Simulation summary

HSE06 predicts that a N–N defect pair (N<sub>O</sub>–N<sub>O</sub>) in θ-aluminium oxide (space group C2/m) (charge -1, spin 1/2, on the O site with 3 Al at a mean 1.79 Å and the O site with 3 Al at a mean 1.79 Å, about C2h symmetry, nucleus: O with 3 Al at 1.75 to 1.90 Å, 2.81 Å from the atom with the most spin, mean of 4 alike) (remark: this charge is never the stable one) has a Fermi contact hyperfine coupling a<sub>iso</sub> of ¹⁷O of -1.22 MHz, an axial component of the ¹⁷O hyperfine tensor, (A∥ − A<sub>iso</sub>)/2 of -1.01 MHz, a ¹⁷O nuclear quadrupole coupling e²Qq/h of 2.96 MHz, an asymmetry of the EFG tensor of 0.17, a local spin population from Voronoi analysis of 0.005 electrons and a PAW-sphere p spin population of the atom of 0.004 electrons.
ωB97M-V//r2SCAN+rVV10 predicts that the reaction O-H* + SiH3(NiPr2) → O-SiH3* + HNiPr2 (first ligand exchange) on 4H-SiC(0001), with one OH on each top Si atom (0.98 nm² cell) (remark: r2SCAN+rVV10 missed its lab check on barriers; a higher saddle may lie on the way; a lower path may exist; includes a rearrangement after desorption; on the hexagonally stacked one of this polytype's two terraces) has a ΔE‡_overall, largest rise from any state to a subsequent one, desorption step included of 0.69 eV.
DD-RSH-CAM gives a Pd-on-Nb substitution (Pd<sub>Nb</sub>) in ferroelectric lithium metaniobate (space group R3c) (remark: less sure for a partly filled d or f shell; the carriers may be the host's own; a charge may not be stable) a (5+/4+) defect level above the top of the valence band of 1.79 eV and a (5+/4+) defect level below the bottom of the conduction band of 4.40 eV.
PBEsol predicts that a single O adatom on W(100) (remark: not checked against measurements) has an atomic adsorption energy with respect to the isolated atom (negative means binding) of -7.705 eV.
PBEsol at r2SCAN's lattice predicts that a Hf–Si defect pair (Hf<sub>Ge</sub>–Si<sub>Ge</sub>) in α-quartz germanium oxide (charge 0, C1 symmetry, local vibrational mode: the 2nd highest of 9, mainly a stretch of O-Si) (remark: its lab check passed, but had no case like this; may lie within the host's longitudinal optical band) has a harmonic frequency ω of 998 cm⁻¹.
PBEsol predicts that the band of the symmetric N-C stretch of CH3 bonded to N (one mode per cell) at the reacting site after the step SiMe3(NMe2) → SiMe3* + NMe2* on bare Ag(111) (1.2 nm² cell) (remark: such values missed their lab check in r2SCAN+rVV10; the product may have lower forms) has a harmonic frequency ω of 922 cm⁻¹.
HSE06 gives interstitial Fe in β-Si3N4 (space group P63/m) (in its lowest form at each charge) (remark: the supercell may bias an open shell's anisotropy; not checked against measurements) a P<sub>min</sub> (q = +1, E<sub>F</sub> at VBM), lowest principal value of the elastic dipole tensor P<sub>ij</sub> (P > 0 for expansion) of 2.6 eV, an intermediate principal value of the force dipole tensor (elastic dipole, positive for dilation of the crystal) in the +1 charge state, E<sub>F</sub> at the valence band top of 2.6 eV and a P<sub>1</sub> in the +1 charge state for E<sub>F</sub> = E<sub>v</sub> (elastic dipole principal values ordered P<sub>1</sub> ≥ P<sub>2</sub> ≥ P<sub>3</sub>, positive for dilatation of the crystal) of 3.5 eV.
ωB97M-V/SMD//B3LYP-D4 gives the aqueous cleavage of the Ge-O bond of GeF3-OGe(OH)3 (a cluster model of GeO2) by HF2⁻ (3 further explicit waters, etchant at 1 mol/L, associative path) (remark: this method missed its lab check) a gas-phase electronic component of the free-energy barrier at 25 °C of -39.1 kJ mol⁻¹, a solvation contribution to the Gibbs free energy of activation (implicit solvent, 25 °C) of 101.5 kJ mol⁻¹, a ZPE part of the Gibbs barrier (25 °C) of -6.5 kJ mol⁻¹, a ΔH‡_thermal (25 °C, excl. ZPE) of -1.6 kJ mol⁻¹ and a contribution of the entropy of activation to ΔG‡ at 25 °C (−TΔS‡) of 1.0 kJ mol⁻¹.
HSE06 predicts that near-interface V_Ga, fully strained (pseudomorphic) Al<sub>0.25</sub>Ga<sub>0.75</sub>N on GaN(0001) (1.0 Å into the Al0.25Ga0.75N from interface 2, the N face, (000-1), of GaN against Al0.25Ga0.75N, at a site bonded to 4 N, Fermi level at the VBM of GaN, against α-Ga) (remark: one site in one model; a broken-symmetry spin state; a hybrid's energy for a metal is a doubtful reference; not checked against measurements) has a defect formation energy in charge state +1 of 7.20 eV.
harmonic transition-state theory on RPBE//rev-vdW-DF2 predicts that the reaction Mo((CH3)3CN)2(N(CH3)2)2* → Mo((CH3)3CN)2(N(CH3)2)* + N(CH3)2* on Mo(321) precovered with 7.8 O per nm² (1.67 nm² cell) (remark: the layer rearranges into a higher form than its reference, and a lower one may exist; may be too fast, as any rise to the separated fragments isn't counted) has a base-10 logarithm of the reaction probability per incident gas molecule at 300 °C, if not blocked by the layer of -29.3.
rev-vdW-DF2 predicts that SiHCl<sub>2</sub>* on Si-terminated tetragonal MoSi<sub>2</sub>(112) with F* preadsorbed at 14.5 nm⁻² (slab area 1.24 × 10⁻¹⁴ cm² per cell) (remark: the surface itself rearranges; the layer rearranges into a higher form than its reference, and a lower one may exist; an adsorbed state may be short-lived; the layer has a lower arrangement that the search missed; may include a further rebuilding of the surface) has a minimum Si(ads)-Si(surf) bond distance of 2.42 angstrom, an adsorbate Cl–Si bond length of 2.05 angstrom and an adsorbate Si–H bond length of 1.49 angstrom.
harmonic transition-state theory on RPBE//rev-vdW-DF2 gives the reaction H2* → 2 H* on Al-terminated Al3Ta(110) precovered with 17.2 Al per nm² (1.4 nm² cell) a lg(k<sub>rev</sub>/s⁻¹) at 300 °C, site-normalised, unit coverages of 5.0 and a log10 γ at 300 °C, γ = reaction probability per gas-surface collision of -12.2.
r2SCAN on HSE06 geometries predicts that a Tc-on-Zr substitution (Tc<sub>Zr</sub>) in baddeleyite (zirconium oxide) (spin-1 center in the +1 charge state, symmetry close to C1) has a total net spin on oxygen atoms of 0.41 electrons, a total net spin on technetium atoms of 1.56 electrons and a total net spin on zirconium atoms of 0.04 electrons.
HSE06-D3(BJ)//r2SCAN+rVV10 with a CCSD(T) cluster correction gives the etch step (*O)3SiF + HCl(g) + NH3(g) → (*O)2SiClF + *OH + NH3(g) (HCl breaking the Si-O back bond, with NH3 as the proton's relay) on hydroxylated α-cristobalite SiO<sub>2</sub>(101) (4.9 OH/nm², single silanols) (simulation box with 1.63 nm² in-plane area) (remark: not checked against measurements; a better way to the gas may need less; the product is barely a minimum) a desorption energy of the gas-phase product of 0.47 eV.
HSE06 gives an O vacancy with added H near the interface of SiO2 on the polar faces of GaN (1.4 Å into the amorphous SiO2 from interface 2, the N face, (000-1), of GaN against SiO2) (remark: one site in one model; the passivant doesn't stay bonded at the defect; a nearby site is lower; a lower state of another sort isn't counted; includes a wider rearrangement of the stack; this method missed its lab check) an energy of the +3/+1 transition level relative to the valence-band edge of GaN of 1.78 eV.
r2SCAN gives InGaZnO4 (R3m) with Hf on 4% of the Zn sites (4.9×10²⁰ cm⁻³) (crystal with Ga and Zn in separate layers, periodic array of neutral dopants, at the undoped r2SCAN lattice, no spin-orbit coupling) (remark: not checked against measurements) an impurity potential seen by electrons 0.80 eV from E<sub>C</sub> at a crystal momentum transfer of 0.50 Å⁻¹ (rms matrix element × V<sub>cell</sub>) of 61 eV Å³.